DFT-r2SCAN gives Ti3Sn2O8 (Pbam) a bulk modulus of 30 GPa.
r²SCAN+rVV10 gives the (01-12) face of rhombohedral ZnSnF6 (R-3) a valence band maximum below the vacuum level of 10.27 eV.